Computed values

## VWO5 (I4mm), pressurized to 5 GPa
PBEsol results
density of states within about 0.2 eV of the Fermi energy: 0.296 states/eV per atom

## TaW2 (Fmmm), (001) plane strained biaxially by -0.75%
PBE results
density of states within about 0.2 eV of the Fermi energy: 0.450 states/eV per atom
avg. Fermi velocity vF: 7.595 10⁵ m/s
total energy per atom referenced to zero strain: 2.420 meV atom⁻¹
avg. in-plane stress (+ = tension): -3.191 GPa

## RhCuAl2 (P4mm), (001) plane strained biaxially by -2%
r2SCAN results
density of states within about 0.2 eV of the Fermi energy: 0.380 states/eV per atom
avg. Fermi velocity vF: 5.158 10⁵ m/s

## Ba2MnFeO6 (P4/mmm)
PBEsol results
density of states within about 0.2 eV of the Fermi energy: 0.322 states/eV per atom
spin polarization near the Fermi level: 49.99 %
largest atomic spin magnetic moment: 2.695 μ_B

## LuGaSn (Imma)
r2SCAN+rVV10 results
density of states within about 0.2 eV of the Fermi energy: 0.466 states/eV per atom

## NiAgCu2In2 (P-6m2)
rVV10 results
density of states within about 0.2 eV of the Fermi energy: 0.325 states/eV per atom

## Hg4SeSTe2 (P4/mmm), on the lattice of Pb4SeSTe2
LDA results
density of states within about 0.2 eV of the Fermi energy: 0.655 states/eV per atom

## Ru2PtNi (P2/m), pressurized to 6 GPa
rev-vdW-DF2 results
density of states within about 0.2 eV of the Fermi energy: 1.492 states/eV per atom
avg. Fermi velocity vF: 3.116 10⁵ m/s

## LuNbSe6, two-dimensional crystal
PBE results
density of states within about 0.2 eV of the Fermi energy: 0.313 states/eV per atom

## TaTiRe2 (P2/m)
r2SCAN results
density of states within about 0.2 eV of the Fermi energy: 0.483 states/eV per atom

## Si5C3 (Pm), pressurized to 12 GPa
GFN1-xTB (tight binding) results
density of states within about 0.2 eV of the Fermi energy: 0.232 states/eV per atom

## Hf2RuNi (P4/mmm), (001) plane strained biaxially by -1%
LDA+SOC results
remark: doubtful: the k-mesh, or the interpolation on it, may be too coarse
density of states within about 0.2 eV of the Fermi energy: 0.719 states/eV per atom

## Cd2BiBr (P3m1)
PBEsol results
density of states within about 0.2 eV of the Fermi energy: 0.193 states/eV per atom
avg. Fermi velocity vF: 4.407 10⁵ m/s

## B2 NiMn (Pm-3m)
r2SCAN results
density of states within about 0.2 eV of the Fermi energy: 0.487 states/eV per atom
avg. Fermi velocity vF: 4.908 10⁵ m/s
spin polarization near the Fermi level: -37.09 %
largest atomic spin magnetic moment: 3.823 μ_B

## ZrWSe4 (P2/m)
r2SCAN+rVV10 results
density of states within about 0.2 eV of the Fermi energy: 0.539 states/eV per atom

## Nb4WC2N3 (P-6m2)
RPBE results
density of states within about 0.2 eV of the Fermi energy: 0.359 states/eV per atom

## MoMn5Ir2 (Amm2), (010) plane strained biaxially by -0.8%
BLYP results
density of states within about 0.2 eV of the Fermi energy: 1.142 states/eV per atom

## NbVN2 (Pmm2), (001) plane strained biaxially by +0.75%
PBEsol results
density of states within about 0.2 eV of the Fermi energy: 0.132 states/eV per atom
total energy per atom referenced to zero strain: 2.506 meV atom⁻¹
avg. in-plane stress (+ = tension): 5.571 GPa

## MoReS2Te2, two-dimensional crystal
r2SCAN+rVV10 results
density of states within about 0.2 eV of the Fermi energy: 0.457 states/eV per atom

## LaHfFe4Si4 (C2/m)
PBEsol results
density of states within about 0.2 eV of the Fermi energy: 0.775 states/eV per atom

## Cu2ZrP2 (P-3m1), -1.2% uniaxial strain along [0001]
r2SCAN results
density of states within about 0.2 eV of the Fermi energy: 0.112 states/eV per atom

## Fe2AsCl, sheet, -0.8% uniaxial strain along a shortest lattice vector
PBEsol results
density of states within about 0.2 eV of the Fermi energy: 0.472 states/eV per atom
spin polarization near the Fermi level: 38.61 %
largest atomic spin magnetic moment: 2.340 μ_B
total energy per atom referenced to zero strain: -0.133 meV atom⁻¹
2D uniaxial stress σ (positive in tension): 0.145 N/m

## Mn3Co3Sn2 (P-4m2), biaxially strained by -2.4% in the (001) plane, cell otherwise fixed
PBE results
density of states within about 0.2 eV of the Fermi energy: 1.100 states/eV per atom
spin polarization near the Fermi level: -43.13 %
largest atomic spin magnetic moment: 2.999 μ_B

## CoNiSi4 (R-3m), (0001) plane strained biaxially by +1%
LDA (VWN) results
density of states within about 0.2 eV of the Fermi energy: 0.188 states/eV per atom

## AuCuSn2 (P-3m1), -3% axial strain in the [0001] direction
LDA (VWN) results
density of states within about 0.2 eV of the Fermi energy: 0.319 states/eV per atom
avg. Fermi velocity vF: 11.44 10⁵ m/s

## NiCu4Zn5 (P4/mmm), (001) plane strained biaxially by +1.6%
PBE results
density of states within about 0.2 eV of the Fermi energy: 0.340 states/eV per atom
avg. in-plane stress (+ = tension): 0.544 GPa

## Ti3PtAl4 (Pm), on the lattice of Ti3PtSi4
PBEsol results
density of states within about 0.2 eV of the Fermi energy: 0.548 states/eV per atom

## AuGa3 (Pm-3n), pressurized to 5 GPa
PBE results
remark: doubtful
density of states within about 0.2 eV of the Fermi energy: 0.409 states/eV per atom

## K2AgCoF6 (Fm-3m)
r2SCAN results
remark: doubtful: the average over energy may be far from the value at the Fermi level itself, and can even change the other way
density of states within about 0.2 eV of the Fermi energy: 0.993 states/eV per atom

## HfW2MoN4 (P-3m1), (10-10) plane strained biaxially by +3%
AM05 results
density of states within about 0.2 eV of the Fermi energy: 0.370 states/eV per atom

## NbMoCu6 (P-6m2), pressurized to 2 GPa
PBEsol results
density of states within about 0.2 eV of the Fermi energy: 0.877 states/eV per atom

## SnPt2Se6 (P-3m1), (0001) plane strained biaxially by +3%
LDA results
density of states within about 0.2 eV of the Fermi energy: 0.181 states/eV per atom